DFT results

| compound | system | method | remark | effective migration barrier over 10 Å, measured from the lowest site [eV] |
|---|---|---|---|---|
| excess Mg atom in non-crystalline HfO2 | total charge +2, sample mean over the set of cells | r²SCAN+rVV10 on r²SCAN geometries | not checked against measurements; a learned potential made the glass; a lower path may be missing | 2.82 |